Calculated properties

We ran DFT-r2SCAN on an O atom (bonded to 3 Ga at 1.85 to 1.98 Å) in amorphous Ga-Zn oxide (Ga:Zn = 2:1) (defect-free, quenched sample 7) (remark: such values missed their lab check; a learned potential made the glass) and found that its NQCC C_Q for ¹⁷O is 5.70 MHz and its quadrupole asymmetry parameter η is 0.42. We ran DFT-r2SCAN on an O atom (bonded to 4 In at 2.15 to 2.56 Å) in amorphous In-Ga-Zn oxide (In:Ga:Zn = 10:1:1) (defect-free, quenched sample 7) (remark: such values missed their lab check; a learned potential made the glass) and found that its NQCC C_Q for ¹⁷O is 4.98 MHz and its quadrupole asymmetry parameter η is 0.17. We ran HSE06 on r2SCAN geometries on an O atom (bonded to 4 Zn; 3.35 Å from the defect) at an O vacancy holding two H (charge 0; as two H on metals; the missing O was bonded to 1 In and 3 Zn; nearest metals Zn at 1.8 Å, In at 1.8 Å, Zn at 2.2 Å, Zn at 2.7 Å and In at 3.2 Å) in amorphous InZnO_x (In/Zn = 1/2) (remark: such values missed their lab check; a learned potential made the glass) and found that its NQCC C_Q for ¹⁷O is 1.67 MHz. We ran DFT-r2SCAN on an O atom (of a hydroxyl; neighbours Zn at 1.98 Å (which has 4 O), Zn at 2.12 Å (4 O), Zn at 2.25 Å (3 O); H at 0.994 Å; 0.99 Å from the defect) at interstitial H (charge -1; as a hydroxyl; nearest metals Zn at 2.5 Å, Zn at 2.5 Å, Zn at 2.8 Å, Zn at 2.9 Å and Ga at 3.0 Å) in amorphous GaZnO_x (Ga/Zn = 1/5) (remark: such values missed their lab check; a learned potential made the glass; metals trap two of the electrons, and in HSE06 such forms are almost never as stable as charge +1; includes a lasting rearrangement of the glass) and found that its NQCC C_Q for ¹⁷O is -4.12 MHz and its quadrupole asymmetry parameter η is 0.46. We ran LAK on r2SCAN geometries on an O atom (bonded to 1 In, 1 Ga and 1 Zn; 3.05 Å from the defect) at an O vacancy holding one H (charge +1; as H on metal; the missing O was bonded to 2 In and 1 Ga; nearest metals Ga at 1.9 Å, In at 2.3 Å, In at 2.3 Å, Zn at 3.0 Å and In at 3.7 Å) in amorphous In-Ga-Zn oxide (In:Ga:Zn = 1:2:1) (remark: such values missed their lab check; a learned potential made the glass) and found that its NQCC C_Q for ¹⁷O is 5.17 MHz. We ran LAK on r2SCAN geometries on an O atom (bonded to 1 In, 1 Ga and 1 Zn; to 2 In and 1 Ga without the defect; 3.21 Å from the defect) at interstitial H (charge -1; as a hydroxyl; nearest metals Zn at 2.4 Å, In at 2.7 Å, In at 2.8 Å, In at 2.8 Å and Ga at 3.4 Å) in a-InGaZnO (In:Ga:Zn = 4:2:3) (remark: such values missed their lab check; a learned potential made the glass; it may ionize in a larger cell; metals trap two of the electrons, and in HSE06 such forms are almost never as stable as charge +1; includes a lasting rearrangement of the glass; the sign means little, as η is near 1) and found that its NQCC C_Q for ¹⁷O is -3.69 MHz. We ran DFT-r2SCAN on an O atom (neighbours Ga at 1.82 Å (which has 4 O), Ga at 1.89 Å (4 O), Ga at 1.91 Å (4 O); 2.5 Å from the defect) at an O vacancy (charge +2; the missing O was bonded to 2 Ga and 2 Zn; nearest metals Zn at 2.1 Å, Ga at 2.2 Å, Ga at 2.5 Å, Zn at 2.6 Å and Zn at 3.1 Å) in amorphous Ga-Zn oxide (Ga:Zn = 1:2) (remark: such values missed their lab check; a learned potential made the glass; includes a lasting rearrangement of the glass) and found that its NQCC C_Q for ¹⁷O is 6.37 MHz and its quadrupole asymmetry parameter η is 0.24. When an O atom (bonded to 1 Ga and 3 Zn; 3.68 Å from the defect) at an O vacancy with one H 2.2 Å away (charge -1; as H on metal; the missing O was bonded to 1 Ga and 3 Zn; the metals nearest to the vacant site are Ga at 1.5 Å, Zn at 1.7 Å, Zn at 1.8 Å, Zn at 2.0 Å and Ga at 3.3 Å) in amorphous GaZnO_x (Ga/Zn = 1/1) is calculated with LAK on r2SCAN geometries (remark: such values missed their lab check; a learned potential made the glass; metals trap two of the electrons), the NQCC C_Q for ¹⁷O is 1.71 MHz. When an O atom (bonded to 1 In and 2 Ga; to 2 In and 2 Ga without the defect; 2.84 Å from the defect) at interstitial H (charge -1; as a hydroxyl; nearest metals Ga at 2.4 Å, Ga at 2.5 Å, In at 2.5 Å, Ga at 3.3 Å and Ga at 3.5 Å) in a-InGaZnO (In:Ga:Zn = 1:4:1) is calculated with DFT-r2SCAN (remark: such values missed their lab check; a learned potential made the glass; the structure isn't a minimum in HSE06; metals trap two of the electrons, and in HSE06 such forms are almost never as stable as charge +1; includes a lasting rearrangement of the glass), the NQCC C_Q for ¹⁷O is 6.16 MHz and the quadrupole asymmetry parameter η is 0.14. When an O atom (bonded to 3 In; to 4 In without the defect; 1.76 Å from the defect) at an O vacancy (charge +2; the missing O was bonded to 3 In; nearest metals In at 1.9 Å, In at 2.1 Å, In at 3.0 Å, In at 3.6 Å and In at 3.7 Å) in amorphous InZnO_x (In/Zn = 5/1) is calculated with DFT-r2SCAN (remark: such values missed their lab check; a learned potential made the glass; includes a lasting rearrangement of the glass), the NQCC C_Q for ¹⁷O is 6.10 MHz and the quadrupole asymmetry parameter η is 0.38. We ran LAK on r2SCAN geometries on an O atom (bonded to 4 In; 3.61 Å from the defect) at an O vacancy holding one H (charge +1; as H on metal; the missing O was bonded to 3 In and 1 Zn; nearest metals In at 2.3 Å, In at 2.4 Å, In at 2.4 Å, Zn at 2.7 Å and In at 2.9 Å) in amorphous In-Zn oxide (In:Zn = 2:1) (remark: such values missed their lab check; a learned potential made the glass; the structure isn't a minimum in HSE06; includes a lasting rearrangement of the glass) and found that its NQCC C_Q for ¹⁷O is 1.83 MHz. We ran HSE06 on r2SCAN geometries on an O atom (bonded to 1 In and 2 Ga; 3.86 Å from the defect) at interstitial H (charge -1; as a hydroxyl; nearest metals Ga at 2.5 Å, Ga at 2.6 Å, In at 2.9 Å, In at 3.1 Å and Ga at 3.3 Å) in amorphous InGaO_x (In/Ga = 1/2) (remark: such values missed their lab check; a learned potential made the glass; it may ionize in a larger cell; metals trap two of the electrons, and in HSE06 such forms are almost never as stable as charge +1) and found that its NQCC C_Q for ¹⁷O is 5.40 MHz. We ran DFT-r2SCAN on an O atom (bonded to 2 In, 1 Ga and 1 Zn; 2.75 Å from the defect) at an O vacancy holding one H (charge +1; as H on metal; the missing O was bonded to 1 In, 1 Ga and 1 Zn; nearest metals Ga at 1.7 Å, In at 2.3 Å, Zn at 2.4 Å, In at 3.3 Å and Zn at 3.3 Å) in amorphous In-Ga-Zn oxide (In:Ga:Zn = 2:1:2) (remark: such values missed their lab check; a learned potential made the glass) and found that its NQCC C_Q for ¹⁷O is 4.57 MHz and its quadrupole asymmetry parameter η is 0.35. We ran HSE06 on r2SCAN geometries on an O atom (bonded to 3 In; 2.74 Å from the defect) at an O vacancy holding two H (charge +2; as one H on metal and a hydroxyl; the missing O was bonded to 2 In and 1 Ga; nearest metals Ga at 1.9 Å, In at 2.2 Å, In at 2.2 Å, In at 3.4 Å and In at 3.7 Å) in amorphous InGaO_x (In/Ga = 2/1) (remark: such values missed their lab check; a learned potential made the glass) and found that its NQCC C_Q for ¹⁷O is 2.78 MHz. When an O atom (bonded to 2 Ga and 1 Zn; 2.76 Å from the defect) at an O vacancy with one H 2.8 Å away (charge -1; as H on metal; the missing O was bonded to 3 Ga; the metals nearest to the vacant site are Ga at 1.5 Å, Ga at 1.6 Å, Ga at 2.3 Å, Ga at 2.9 Å and Ga at 3.1 Å) in amorphous GaZnO_x (Ga/Zn = 5/1) is calculated with HSE06 on r2SCAN geometries (remark: such values missed their lab check; a learned potential made the glass; metals trap two of the electrons), the NQCC C_Q for ¹⁷O is 5.98 MHz. When an O atom (bonded to 4 In; 2.74 Å from the defect) at an O vacancy with one H 4.1 Å away (charge -1; as H on metal; the missing O was bonded to 3 In and 1 Ga; the metals nearest to the vacant site are In at 1.6 Å, In at 1.7 Å, In at 2.5 Å, In at 3.3 Å and In at 3.4 Å) in amorphous In-Ga-Zn oxide (In:Ga:Zn = 4:1:1) is calculated with LAK on r2SCAN geometries (remark: such values missed their lab check; a learned potential made the glass; it may ionize in a larger cell; metals trap two of the electrons, and in HSE06 such forms are almost never as stable as charge +1), the NQCC C_Q for ¹⁷O is -2.71 MHz.